r2SCAN gives a dilute Si solute in Sc2RuAl3 [P63/mmc] (remark: it replaces Al) a ΔH<sub>sol</sub> at saturation of 0.25 eV and a misfit volume ΔV of -4.4 Å³ per solute atom.
r2SCAN predicts that a dilute Ba solute in Heusler Co<sub>2</sub>FeGe [Fm-3m] (remark: it replaces Fe) has a ΔH<sub>sol</sub> at saturation of 6.60 eV and a misfit volume ΔV of 20.0 Å³ per solute atom.
r2SCAN predicts that a dilute Mo solute in C49 TiSi2 [Cmcm] (remark: it replaces Ti) has a ΔH<sub>sol</sub> at saturation of 1.11 eV and a misfit volume ΔV of -1.3 Å³ per solute atom.
r2SCAN gives the dilute B<sub>Si</sub> defect in Ti<sub>6</sub>Ni<sub>16</sub>Si<sub>7</sub> [Fm-3m] a ΔH<sub>sol</sub> at saturation of 0.56 eV and a misfit volume ΔV of -7.6 Å³ per solute atom.